First-principles data

La4GeSbSe2 [P2/m] | r2SCAN+rVV10 | interband ε2 (0.5 eV) 2.1 | interband ε2 (0.75 eV) 1.0 | interband ε2 (1 eV) 3.1 | interband ε2 (1.25 eV) 6.6 | interband ε2 (1.5 eV) 8.1 | interband ε2 (2 eV) 6.4
EuNiIO6 [P312] | r2SCAN | interband ε2 (3 eV) 0.93 | interband ε2 (5 eV) 2.6
ordered HgTe0.5S0.5 [P-4m2] | r2SCAN+rVV10 | interband ε2 (0.5 eV) 4.6 | interband ε2 (0.75 eV) 4.4 | interband ε2 (1 eV) 4.2 | interband ε2 (1.25 eV) 4.2 | interband ε2 (1.5 eV) 4.8 | interband ε2 (2 eV) 6.9
KEuS2 [R-3m] | r2SCAN+rVV10 | interband ε2 (0.5 eV) 2.0 | interband ε2 (0.75 eV) 2.3 | interband ε2 (1 eV) 2.0 | interband ε2 (1.25 eV) 2.2 | interband ε2 (1.5 eV) 2.8 | interband ε2 (2 eV) 1.9
Ca2PtSb [P21/m] | r2SCAN+rVV10 | interband ε2 (3 eV) 8.1 | interband ε2 (5 eV) 6.0
Ni6Zn5In [Immm] | r2SCAN | interband ε2 (0.5 eV) 28 | interband ε2 (0.75 eV) 25 | interband ε2 (1 eV) 21 | interband ε2 (1.25 eV) 21 | interband ε2 (1.5 eV) 19 | interband ε2 (2 eV) 11
IrInSb [F-43m] | r2SCAN | interband ε2 (0.5 eV) 22 | interband ε2 (0.75 eV) 34 | interband ε2 (1 eV) 27 | interband ε2 (1.25 eV) 18 | interband ε2 (1.5 eV) 16 | interband ε2 (2 eV) 13
CaSn2Bi2 [R-3m] | r2SCAN+rVV10 | interband ε2 (3 eV) 25 | interband ε2 (5 eV) 2.3
Au4Sn3 [I-43d] | r2SCAN | interband ε2 (0.5 eV) 212 | interband ε2 (0.75 eV) 87 | interband ε2 (1 eV) 61 | interband ε2 (1.25 eV) 59 | interband ε2 (1.5 eV) 47 | interband ε2 (2 eV) 24
Hf2AgC [Cmcm] | r2SCAN | interband ε2 (0.5 eV) 47 | interband ε2 (0.75 eV) 38 | interband ε2 (1 eV) 29 | interband ε2 (1.25 eV) 23 | interband ε2 (1.5 eV) 19 | interband ε2 (2 eV) 18
Ca6MgAl [I4/mmm] | r2SCAN | interband ε2 (3 eV) 4.7 | interband ε2 (5 eV) 2.4
SrLaNi2Ge4 [Amm2] | r2SCAN | interband ε2 (3 eV) 12 | interband ε2 (5 eV) 8.2
Ba2AgGa [P4/mmm] | r2SCAN | interband ε2 (0.5 eV) 40 | interband ε2 (0.75 eV) 58 | interband ε2 (1 eV) 35 | interband ε2 (1.25 eV) 17 | interband ε2 (1.5 eV) 14 | interband ε2 (2 eV) 7.3
La2Pt4AgP3 [P-4m2] | r2SCAN | interband ε2 (3 eV) 16 | interband ε2 (5 eV) 7.7
NaZn4Sb3 [P6_3/mmc] | r2SCAN | interband ε2 (0.5 eV) 4.3 | interband ε2 (0.75 eV) 1.4 | interband ε2 (1 eV) 0.72 | interband ε2 (1.25 eV) 2.4 | interband ε2 (1.5 eV) 5.2 | interband ε2 (2 eV) 5.8
Pd6CuSn2 [P42/mnm] | r2SCAN | interband ε2 (0.5 eV) 133 | interband ε2 (0.75 eV) 49 | interband ε2 (1 eV) 22 | interband ε2 (1.25 eV) 16 | interband ε2 (1.5 eV) 16 | interband ε2 (2 eV) 12